Au2CuAgIn4Te8 (space group Amm2) (+1% biaxial strain in the (001) plane) was studied in N12, where its cell volume per atom equals 33 Å^3/atom. Within r²SCAN, InPt<sub>6</sub>Co (space group P4/mmm, no. 123) ((001) in-plane biaxial strain of -1%) (remark: not the ground state) is found to have a cell volume per atom of 15 Å^3/atom. Within r²SCAN, Pb<sub>2</sub>Ca (space group R-3m, no. 166) is found to have an elastic-constant Debye temperature T<sub>D</sub> of 172.5 K. C<sub>6</sub>H<sub>16</sub>O<sub>14</sub> (space group P-1, no. 2) (P = 8 GPa) was studied in r²SCAN, where its hole effective mass (harmonic mean over directions) equals 1.804 m₀. Within r2SCAN+D3(BJ)-ATM, C<sub>4</sub>H<sub>10</sub>N<sub>4</sub>O<sub>2</sub> (space group P2<sub>1</sub>/c, no. 14) is found to have a computed energy gap of 4.7 eV. ZrSiC<sub>2</sub> (space group P3m1, no. 156) ((0001) in-plane biaxial strain of -1.5%) was studied in MACE-MPA-0 (machine-learned potential), where its cell volume per atom equals 13 Å^3/atom. Within r²SCAN, Sc<sub>2</sub>CdCs<sub>4</sub>Cl<sub>12</sub> (space group R-3m, no. 166) ([11-20]–[1-100] shear strain: +1.12%) (remark: doubtful) is found to have an average electron effective mass of 2.40 m₀. Sn<sub>4</sub>PbS<sub>5</sub> (space group R-3m, no. 166) (+1.2% [0001] uniaxial strain) was studied in GGA-PBEsol, where its E<sub>strain</sub> equals 0.565 meV/atom and its uniaxial stress (tension positive) equals 0.654 GPa.